Simulation summary

Q: What does r2SCAN+SOC give for electrons in LaTiTaO6 (C2) (remark: The electrons are so heavy that they may hop rather than move in bands, which the calculation assumes)?
A: The Seebeck coefficient at 300 K (doping 1e+18 per cm³) is -740 μV/K, the Seebeck coefficient at 300 K (doping 1e+19 per cm³) is -541 μV/K, the Seebeck coefficient at 300 K (doping 1e+20 per cm³) is -344 μV/K and the Seebeck coefficient at 300 K (doping 1e+21 per cm³) is -154 μV/K.

Q: What does HSE06+SOC give for electrons in Ti2TeSe6 (C2/m)?
A: The Seebeck coefficient at 300 K (doping 1e+18 per cm³) is -534 μV/K, the Seebeck coefficient at 300 K (doping 1e+19 per cm³) is -339 μV/K, the Seebeck coefficient at 300 K (doping 1e+20 per cm³) is -164 μV/K and the Seebeck coefficient at 300 K (doping 1e+21 per cm³) is -94 μV/K.

Task: estimate the HSE06+SOC result for positive charge carriers (holes) in C8H8BF2LiN2O4 (#11) (remark: The holes are so heavy that they may hop rather than move in bands, which the calculation assumes).
Answer: Seebeck coefficient at 300 K (doping 1e+18 per cm³) 754 μV/K, Seebeck coefficient at 300 K (doping 1e+19 per cm³) 556 μV/K, Seebeck coefficient at 300 K (doping 1e+20 per cm³) 357 μV/K and Seebeck coefficient at 300 K (doping 1e+21 per cm³) 156 μV/K

Q: What does r2SCAN+SOC give for electrons in SrCuScTe2S (Cmcm) (remark: The undoped crystal's own electrons and holes change the coefficient by 10 μV/K or more up to 10¹⁸ per cm³ at 600 K and up to 10¹⁹ at 900 K, and the second set's often at heavier doping and lower temperature too. Those values hang on the gap, and on giving electrons and holes the same relaxation time. r2SCAN usually makes a gap too narrow. HSE06 gives these bands a gap of 0.90 eV)?
A: The Seebeck coefficient at 300 K (doping 1e+18 per cm³) is -416 μV/K, the Seebeck coefficient at 300 K (doping 1e+19 per cm³) is -225 μV/K, the Seebeck coefficient at 300 K (doping 1e+20 per cm³) is -79 μV/K and the Seebeck coefficient at 300 K (doping 1e+21 per cm³) is -30 μV/K.

Task: estimate the r2SCAN+SOC result for electrons as charge carriers in α-sodium trioxovanadate(V) (#15) (remark: The electrons are so heavy that they may hop rather than move in bands, which the calculation assumes).
Answer: Seebeck coefficient at 300 K (doping 1e+18 per cm³) -860 μV/K, Seebeck coefficient at 300 K (doping 1e+19 per cm³) -661 μV/K, Seebeck coefficient at 300 K (doping 1e+20 per cm³) -463 μV/K and Seebeck coefficient at 300 K (doping 1e+21 per cm³) -264 μV/K

Q: What does HSE06+SOC give for holes in delafossite LuAgO2 (R-3m)?
A: The Seebeck coefficient at 300 K (doping 1e+18 per cm³) is 695 μV/K, the Seebeck coefficient at 300 K (doping 1e+19 per cm³) is 497 μV/K, the Seebeck coefficient at 300 K (doping 1e+20 per cm³) is 302 μV/K and the Seebeck coefficient at 300 K (doping 1e+21 per cm³) is 132 μV/K.

Task: estimate the HSE06+SOC result for positive charge carriers (holes) in CsAuS (#63).
Answer: Seebeck coefficient at 300 K (doping 1e+18 per cm³) 528 μV/K, Seebeck coefficient at 300 K (doping 1e+19 per cm³) 332 μV/K, Seebeck coefficient at 300 K (doping 1e+20 per cm³) 154 μV/K and Seebeck coefficient at 300 K (doping 1e+21 per cm³) 56 μV/K

Task: estimate the HSE06+SOC result for electrons in Tl3ScF6 (Fm-3m).
Answer: Seebeck coefficient at 300 K (doping 1e+18 per cm³) -600 μV/K, Seebeck coefficient at 300 K (doping 1e+19 per cm³) -402 μV/K, Seebeck coefficient at 300 K (doping 1e+20 per cm³) -212 μV/K and Seebeck coefficient at 300 K (doping 1e+21 per cm³) -63 μV/K